## KLiO (space group Cmce)
r²SCAN results
electron effective mass: 0.48 m₀

## As2 Cd1 Li4 (space group R3m, #160)
HSE06 results
calculated electronic band gap: 1.17 eV